Calculated properties

| Compound | Symmetry | Method | Calculated band gap [eV] |
|---|---|---|---|
| CrCoP | Pnma | PBE | 0.00 |